Calculated properties

r2SCAN with HSE06 band edges run on β-Ga2O3 (space group C2/m), interstitial Ni, with the pure elements as reservoirs (remark: a lower state may be missing; not checked against measurements) finished: formation energy with the Fermi level at midgap = 1.54 eV, ground-state defect charge for EF − EV = Eg/2 = 2 e
r2SCAN with HSE06 band edges run on CaF2 (space group Fm-3m), H dopant on a F site, with the pure elements as reservoirs (remark: not checked against measurements) finished: formation energy with the Fermi level at midgap = 5.42 eV, ground-state defect charge for EF − EV = Eg/2 = 0.00 e
rev-vdW-DF2 with HSE06 band edges run on YAG (Y3Al5O12) (space group Ia-3d), S on O's site, with the pure elements as reservoirs (remark: not checked against measurements) finished: formation energy with the Fermi level at midgap = 5.29 eV, ground-state defect charge for EF − EV = Eg/2 = 0.00 e
rev-vdW-DF2 with HSE06 band edges run on cubic Y2O3 (space group Ia-3), Na dopant on an Y site, on the 8a site with 6 O neighbours at a mean 2.28 Å, with the pure elements as reservoirs (remark: not checked against measurements) finished: formation energy with the Fermi level at midgap = 6.06 eV, ground-state defect charge for EF − EV = Eg/2 = -2 e